{"formula": "Ti3W5", "sg": "No. 12", "case": "neutral tungsten vacancy (VW) (next to 2 Ti and 6 W), 24-site supercell, μ_W at the W-rich limit", "xc": "TM", "remark": "doubtful: it includes the strain energy of another functional's geometry", "E_form [eV]": 3.95}
{"formula": "SrMgIrGe2", "sg": "No. 119", "case": "lead replacing germanium (PbGe), 1/10 substitution", "xc": "PET-OMAD-S (machine-learned potential)", "energy of substitution [eV]": 1.07}
{"formula": "Hf8Co4Sn3Sb", "sg": "No. 8", "xc": "HSEsol", "near-Fermi-level density of states (DOS, window half-width ≈ 0.4 eV) [states/eV per atom]": 0.510}
{"formula": "CdI2-type silicon(IV) sulfide", "case": "two-dimensional (2D) nanosheet, 2 ML", "xc": "rVV10", "electron effective mass m* [m₀]": 0.29}
{"formula": "CaTlSCl", "sg": "No. 160", "case": "two-dimensional (2D) nanosheet, 2 ML", "xc": "optB88-vdW", "directional harmonic mean hole mass ⟨1/mh*⟩⁻¹ [m₀]": 6.748}
{"formula": "FrScSe2(11-20) slab", "sg": "No. 194", "case": "10.0 Å thin film", "xc": "GGA-PBEsol", "electron affinity (EA) [eV]": 2.52}
{"formula": "PtAl4Si", "sg": "No. 123", "case": "neutral platinum-on-aluminum antisite defect (PtAl), 24 atoms per supercell", "xc": "DFT-LDA", "near-Fermi-level density of states (DOS, window half-width ≈ 0.4 eV) [states/eV per atom]": 0.312}
{"formula": "InAlN2", "sg": "Pmn21", "case": "neutral N vacancy (site 2 of 4), 32-atom cell, from the pure elements", "xc": "SOGGA11", "remark": "doubtful: it includes the strain energy of another functional's geometry", "E_form [eV]": 1.47}